{"formula": "Cs2KCuF6 double perovskite", "case": "-1.6% isotropic strain within the (111) plane", "xc": "DFT-HSE06", "volume per atom [Å³/atom]": 18.1}
{"formula": "orthorhombic Ti3Mn", "sg": "Immm", "xc": "r2SCAN+rVV10", "volume per atom [Å³/atom]": 15.0}